Co at the Σ13 (431)[-111] symmetric tilt grain boundary in fcc Cu, substituting for Cu, 1.02 solute atoms per nm² / PBEsol + Landauer transport (remark: the same calculation in r2SCAN missed its lab check on pure metals' clean boundaries; the functionals differ widely on the added resistance; what a magnetic solute adds depends strongly on the functional; may not be converged) / solute contribution to the specific grain boundary resistance: 0.109 fΩ m² / specific resistance: 0.250 fΩ m² / average electron reflection coefficient: 22.4 % / area-normalized Landauer conductance: 0.8983 ×10¹⁵ S/m²
O at the Σ7 (321)[-111] symmetric tilt grain boundary in bcc Mo, interstitial, 5.38 solute atoms per nm² / PBEsol + Landauer transport (remark: the same calculation in r2SCAN missed its lab check on pure metals' clean boundaries; may not be converged) / solute contribution to the specific grain boundary resistance: 0.326 fΩ m² / specific resistance: 1.06 fΩ m² / average electron reflection coefficient: 56.7 % / area-normalized Landauer conductance: 0.5328 ×10¹⁵ S/m²